{"compound": "RbEuAsS3", "space_group": "P21/c", "method": "r2SCAN+rVV10 shifted to the HSE06 gap", "n(589 nm) nearly ⊥ bc": 2.50, "589 nm refractive index for polarization 7° off the c-axis": 2.82, "refractive index n along [010] at λ = 589 nm": 2.93}
{"compound": "W3Ru3Ir2", "space_group": "Pmmm", "method": "r2SCAN", "occupation n_5d per W atom": 4.8, "occupied W 5d band center relative to the Fermi level [eV]": -3.21, "occupation n_4d per Ru atom": 7.2, "occupied Ru 4d band center relative to the Fermi level [eV]": -2.98, "occupation n_5d per Ir atom": 7.8, "occupied Ir 5d band center relative to the Fermi level [eV]": -3.64}
{"compound": "Ca2Ni4SiP3", "space_group": "P4mm", "method": "r2SCAN", "colour parameter L*": 67, "a* coordinate in CIELAB color space": 5, "color parameter b*": -6, "CIE 1976 a,b chroma": 8}
{"compound": "Sr2HfTcO6", "space_group": "Fm-3m", "method": "r2SCAN", "electron density-of-states effective mass [mₑ]": 1.7, "effective conduction band density of states (300 K) [per cm³]": 5.6e+19, "energy difference from the first conduction band to the next with the same spin [eV]": 0.72, "hole effective mass [mₑ]": 1.7, "mdh* [mₑ]": 3.2, "valence band effective density of states Nv at 300 K [per cm³]": 1.4e+20}
{"compound": "LaY2Al", "space_group": "Immm", "method": "r2SCAN", "position of the reflectivity dip [nm]": 390, "reflectivity at the bottom of the spectral dip [%]": 54}
{"compound": "Zr3RhGa3Ge2", "space_group": "P-62m", "method": "r2SCAN", "free-carrier plasma frequency [eV]": 2.84, "√⟨v_F²⟩ [×10⁵ m/s]": 3.10, "bulk resistivity × electron mean free path [×10⁻¹⁶ Ω m²]": 22.9, "minimum plasma frequency [eV]": 2.20, "maximum Drude plasma frequency [eV]": 3.11, "resistivity–mean free path product along the best axis [×10⁻¹⁶ Ω m²]": 20.7}
{"compound": "RbScSnBr6", "space_group": "P312", "method": "r2SCAN+rVV10", "bulk modulus [GPa]": 15}
{"compound": "DyHI2", "space_group": "R3m", "method": "HSE06", "remark": "4f levels left out", "calculated minimum vertical gap between the valence and conduction bands [eV]": 3.96, "calculated band gap including spin-orbit coupling [eV]": 3.49, "calculated spin-orbit-corrected direct band-gap energy [eV]": 3.78}
{"compound": "ScMg2Pd2Zn2", "space_group": "C2/m", "method": "r2SCAN", "V/N [Å³/atom]": 16.6}
{"compound": "Ca3MgAg8", "space_group": "R3m", "method": "r2SCAN", "occupation n_4d per Ag atom": 9.9, "occupied Ag 4d band center relative to the Fermi level [eV]": -5.01}
{"compound": "YGaSn2", "space_group": "I4/mmm", "method": "r2SCAN", "intensity reflection coefficient at 450 nm [%]": 73, "intensity reflection coefficient at 550 nm [%]": 73, "intensity reflection coefficient at 633 nm [%]": 68, "intensity reflection coefficient at 650 nm [%]": 68}
{"compound": "TlAgTiF6", "space_group": "P3", "method": "r2SCAN", "average Bader volume of Tl [Å3]": 28.3, "average Bader volume of Ag [Å3]": 21.6, "average Bader volume of Ti [Å3]": 6.5, "average Bader volume of F [Å3]": 14.9}
{"compound": "Sn2SbAs", "space_group": "R3m", "method": "r2SCAN+rVV10", "abs(CQ) for As [MHz]": 12.7, "highest-frequency As NQR line [MHz]": 6.34}
{"compound": "Ca2Rh2B", "space_group": "C2/c", "method": "r2SCAN", "Ca-site Vzz [×10²¹ V/m²]": -4.76, "asymmetry parameter η of the Ca EFG tensor": 0.84, "abs(CQ) for Ca [MHz]": 4.70, "highest-frequency Ca NQR line [MHz]": 0.930, "Rh-site Vzz [×10²¹ V/m²]": -12.0, "asymmetry parameter η of the Rh EFG tensor": 0.36}
{"compound": "PdTcF6", "space_group": "R-3", "method": "r2SCAN", "formation energy relative to the convex hull [meV per atom]": 0.0, "cohesive energy [eV atom⁻¹]": 4.04, "ρ [g/cm^3]": 4.93}
{"compound": "Sc8As3P3S", "space_group": "R-3m", "method": "r2SCAN", "V/N [Å³/atom]": 20.2}